DFT (PBEsol) predicts that WC (space group P-6m2) (WC-type structure, under a constant hydrostatic tension of 2 GPa, in tension along [2-1-10], other stresses relaxed, stress and strain counted from the hydrostatic state) (remark: not checked against measurements) has an ideal tensile strength σ_ideal at the first Cauchy stress maximum of 65.5 GPa and an engineering tensile strain at peak stress of 22.5 %.
HSE06 on r2SCAN geometries gives an O atom (bonded to 2 In and 1 Ga; 3.07 Å from the defect) at interstitial H (charge -1; as a hydroxyl; nearest metals Ga at 2.6 Å, In at 2.6 Å, In at 2.6 Å, Ga at 3.1 Å and In at 3.2 Å) in amorphous In-Ga oxide (In:Ga = 1:1) (remark: such values missed their lab check; a learned potential made the glass; it may ionize in a larger cell; metals trap two of the electrons, and in HSE06 such forms are almost never as stable as charge +1; includes a lasting rearrangement of the glass) a ¹⁷O QCC (C_Q) of 5.66 MHz.